Calculated properties

When K2InMoF6 (Pmmn) is calculated with r²SCAN+U+rVV10 (remark: has imaginary modes), the most negative vibrational frequency of the lattice is -68 cm^-1, the highest phonon frequency ω_max is 543 cm^-1 and the zone-center wavenumber νLO of the highest longitudinal mode is 543 cm^-1.

We ran r²SCAN on ZnP4 (P41212) (remark: has imaginary modes) and found that its most negative vibrational frequency of the lattice is -26 cm^-1 and its highest phonon frequency ω_max is 480 cm^-1.